a 4-atom Zn cluster on the bare TiC(100) surface (unreacted with the surface) was studied in r2SCAN+rVV10 (remark: this method missed its lab check), where its relative energy of the upright or heaped isomer with respect to the flat-lying isomer equals 0.53 eV.
the reaction [Cr(NO3)(H2O)5]²⁺ ⇌ [Cr(NO3)(OH)(H2O)4]⁺ + H⁺ in aqueous solution (ligand, in any protonation state: nitrate) was studied in ωB97M-V/C-PCM//B3LYP-D4 with no outer waters and a literature proton hydration energy (remark: the same calculation in ωB97M-V/SMD missed its lab check; a structure keeps a stray imaginary mode), where its acid dissociation constant (pKa) at 25 °C equals -8.9.